Sr2LaCu2GaO7 (Ima2), (310) surface, ending in Cu over Ga | r2SCAN | vacuum work function 3.62 eV
Hf2N2Se (P63/mmc, hexagonal), hafnium self-interstitial (Hf_{i}), in the growth environment that most promotes this defect | r²SCAN with HSE06 band edges (remark: further charges may be stable) | defect formation energy at the valence band maximum (q = +4) 1.41 eV | defect formation energy at the valence band maximum (q = +3) 1.98 eV | defect formation energy at the valence band maximum (q = +2) 2.89 eV
AgGaP2Se6 (P-31c), Cl on Se's site, in the growth that favours it most | r²SCAN+rVV10 with HSE06 band edges (remark: further charges may be stable) | defect formation energy at the valence band maximum (q = +1) 0.17 eV | defect formation energy at the valence band maximum (q = -1) 1.94 eV
CdZn4Se4S (Imm2, orthorhombic), sulfur antisite on the selenium site (SSe), Wyckoff position 4d (0, 0.1, 0.28), growth conditions most favorable for the defect | r²SCAN with HSE06 band edges | ΔH_f (E_F = E_VBM + E_g/2) 0.13 eV
β-gallium sesquioxide, zinc–aluminum defect pair (ZnGa–AlGa) | PBE0 | charge-state transition level (0/+) referenced to the VBM 1.07 eV | charge-state transition level (−/0) referenced to the VBM 1.34 eV
barium indium selenide (BaIn2Se4) (Fddd, orthorhombic), potassium substituting for barium (KBa), 8b (0.12, 0.12, 0.62) | r²SCAN+rVV10 with HSE06 band edges (remark: further charges may be stable) | E_ZPL (electron capture, initial charge 0) 2.25 eV | Franck-Condon shift d_FC for capture of an electron by a center of charge 0 0.51 eV | mean phonon energy of the q → q − 1 electron-capture transition with q = 0 15 meV | lower bound on the electron–phonon coupling strength (Huang–Rhys S) for electron capture at defect charge 0 35.0 | classical ΔE_b for nonradiative electron capture at charge 0 1.48 eV | PL peak position for radiative electron capture by the 0 charge state 1.74 eV
barium strontium titanium oxide (BaSr2TiO5) (Immm, orthorhombic), (001) facet, terminated by Sr over 2 O, from the bulk band edges | HSE06 | electron affinity -1.63 eV
ZrO2 (P42/nmc), Co on Zr's site | DD-RSH-CAM (remark: further charges may be stable) | charge-state transition level (2+/3+) referenced to the VBM 0.62 eV | charge-state transition level (2+/3+) under the CBM 6.04 eV | charge-state transition level (−/2+) referenced to the VBM 1.97 eV | charge-state transition level (−/2+) under the CBM 4.69 eV | charge-state transition level (2−/−) referenced to the VBM 2.50 eV | charge-state transition level (2−/−) under the CBM 4.15 eV
(001)-oriented MgAl2TeSe3 surface (P1, triclinic), terminated by half a plane of Al over 2 Se, from the bulk band edges | HSE06 | ionization energy 6.49 eV
Sr2H3I (P-3m1), (0001) surface, ending in half a plane of I over Sr, from the bulk band edges | r2SCAN | ionization energy 4.97 eV
lutetium disilicate (C2/m, monoclinic), silicon vacancy (VSi) | r²SCAN with HSE06 band edges | number of singly occupied orbitals in the -4 charge state 0.00
(100)-oriented BaTeS3 surface (Pnma, orthorhombic), terminated by Te over 3 S, from the bulk band edges | HSE06 | electron affinity 2.60 eV
Nb2NiRuSn2 intermetallic (I-42d, tetragonal), nitrogen substituting for tin (NSn), in the growth environment that most promotes this defect | r²SCAN with HSE06 band edges (remark: further charges may be stable) | ΔH_f (E_F = E_VBM + E_g/2) 5.93 eV
dibismuth triselenide (C2/m, monoclinic), bismuth vacancy (VBi), Wyckoff 4i, x = 0.02, y = 0, z = 0.29, growth conditions giving the defect its lowest formation energy | r²SCAN+rVV10 with HSE06 band edges (remark: further charges may be stable) | defect formation energy at the valence band maximum (q = +3) -0.06 eV | defect formation energy at the valence band maximum (q = +2) 0.51 eV | defect formation energy at the valence band maximum (q = +1) 0.49 eV | defect formation energy at the valence band maximum (q = -1) 1.92 eV | defect formation energy at the valence band maximum (q = -3) 2.87 eV
titanium aluminum nitride (Ti2AlN) (P63/mmc, hexagonal), (0001) facet, terminated by Ti over N | r2SCAN | vacuum work function 4.78 eV
4H-carborundum (P63mc, hexagonal), boron–boron defect pair (BSi–BSi) | HSE06 | pair binding energy (energy cost of separating the pair) for p-type limit, E_F = E_v 0.91 eV | pair binding energy (energy cost of separating the pair) for E_F = E_v + E_g/2 -0.57 eV | pair binding energy (energy cost of separating the pair) for n-type limit, E_F = E_c -0.57 eV | pair binding energy (energy cost of separating the pair) for neutral pair from neutral constituents 0.91 eV